Simulation summary

We ran RPBE//r²SCAN+rVV10 on the reaction O-AlMe(OiPr)* + O3 → O-Al(OiPr)(CH2-OOOH)* (oxidant's insertion; following O-H* + AlMe2(OiPr) → O-AlMe(OiPr)* + CH4; the grafted Al is bonded to one O and one OH of the surface) on α-cristobalite SiO2(101) with 4.9 single silanols per nm² (1.63 nm² cell) (remark: not checked against measurements; one determinant describes ozone poorly) and found that its surface reaction barrier from the adsorbed reactant, E_act is 0.68 eV, its apparent barrier referenced to separated reactants is 0.76 eV, its energy barrier of the reverse step is 1.77 eV and its overall activation energy, largest rise from any state to a later one is 0.76 eV.
When the etch step (*Si)2SiF2 + H2O(g) → (*Si)SiF2(OH) + *SiH (H2O breaking the Si-Si back bond; once the site has reacted with 1 HF) on Si(100)-(2×1):H with one H on each dimer atom (A = 1.18 nm² per surface cell) is calculated with ωB97M-V//r²SCAN+rVV10 (remark: r2SCAN+rVV10 missed its lab check on barriers), the forward activation barrier starting from the adsorbed reactant is 1.40 eV, the energy of the TS referenced to the separated reactants is 1.13 eV, the Eb,rev is 2.07 eV and the overall energy barrier (largest energy rise from any state to any later state) is 1.40 eV.